bcc Mo (+4.5% shear strain between [001] and [110]) was studied in PET-OMat-S (machine-learned potential), where its total energy per atom referenced to zero strain equals 9.352 meV/atom and its τ$_{shear}$ equals 4.280 GPa. CuAu-ordered GaAlAs$_2$ (+1.6% uniaxial strain along [001], other dimensions held) was studied in GFN1-xTB (tight binding), where its total energy per atom referenced to zero strain equals 1.546 meV/atom and its uniaxial stress σ (positive in tension) equals 1.338 GPa. Within PET-OMat-S (machine-learned potential), c-BP (+2.4% uniaxial strain along [111], other dimensions held) is found to have a total energy per atom referenced to zero strain of 7.411 meV/atom and a uniaxial stress σ (positive in tension) of 8.382 GPa. Within PET-OMat-S (machine-learned potential), Y2C in R-3m (+1.5% uniaxial strain along [0001]) is found to have a total energy per atom referenced to zero strain of 1.205 meV/atom and a uniaxial stress σ (positive in tension) of 1.079 GPa. Within PET-OMat-S (machine-learned potential), cubic BAs in F-43m, #216 (+2.4% biaxial strain in the (001) plane) is found to have a total energy per atom referenced to zero strain of 13.26 meV/atom and an avg. in-plane stress (+ = tension) of 6.186 GPa. alpha-Zr in P63/mmc (+2.4% uniaxial strain along [11-20]) was studied in PET-OMat-S (machine-learned potential), where its total energy per atom referenced to zero strain equals 2.866 meV/atom and its uniaxial stress σ (positive in tension) equals 1.528 GPa. fluorite-type CoSi$_2$ in Fm-3m, #225 (+1.5% uniaxial strain along [001]) was studied in GFN1-xTB (tight binding), where its total energy per atom referenced to zero strain equals 0.896 meV/atom and its uniaxial stress σ (positive in tension) equals 1.325 GPa. Within PET-OMat-S (machine-learned potential), NaNCO in R3m, #160 (-2% biaxial strain in the (11-20) plane) is found to have a total energy per atom referenced to zero strain of 2.523 meV/atom and an avg. in-plane stress (+ = tension) of -1.425 GPa. antifluorite Rb$_2$Se (+1.2% biaxial strain in the (001) plane) was studied in PET-MAD-S 1.6 (machine-learned potential), where its total energy per atom referenced to zero strain equals 0.994 meV/atom and its avg. in-plane stress (+ = tension) equals 0.322 GPa. ZrO$_2$ in P4$_2$/nmc, #137 (+3% uniaxial strain along [110], other dimensions held) was studied in PET-OMat-S (machine-learned potential), where its total energy per atom referenced to zero strain equals 13.16 meV/atom and its uniaxial stress σ (positive in tension) equals 11.89 GPa. AlBAs$_2$ in R3m, #160 (-2.25% biaxial strain in the (0001) plane, other dimensions held) was studied in PET-OMAD-S (machine-learned potential), where its total energy per atom referenced to zero strain equals 11.58 meV/atom and its avg. in-plane stress (+ = tension) equals -4.731 GPa. ScAuGe in P63mc (+0.5% biaxial strain in the (0001) plane) was studied in DFT (PBEsol), where its total energy per atom referenced to zero strain equals 0.775 meV/atom and its avg. in-plane stress (+ = tension) equals 1.355 GPa. Within MS2, antifluorite Rb2S in Fm-3m (-0.8% biaxial strain in the (001) plane) is found to have a total energy per atom referenced to zero strain of 0.879 meV/atom and an avg. in-plane stress (+ = tension) of -0.278 GPa. GeSi$_3$ in P-4m2, #115 (+2.4% biaxial strain in the (110) plane) was studied in DFT (r2SCAN), where its total energy per atom referenced to zero strain equals 12.29 meV/atom and its avg. in-plane stress (+ = tension) equals 3.911 GPa. Within PBE+D3(BJ), 2H-SiC in P6$_3$mc, #186 (-2.25% biaxial strain in the (10-10) plane) is found to have a total energy per atom referenced to zero strain of 19.01 meV/atom and an avg. in-plane stress (+ = tension) of -13.46 GPa. diamond cubic Sn (+2.4% biaxial strain in the (111) plane, other dimensions held) was studied in SevenNet-l3i5 (machine-learned potential), where its total energy per atom referenced to zero strain equals 7.144 meV/atom and its avg. in-plane stress (+ = tension) equals 1.246 GPa.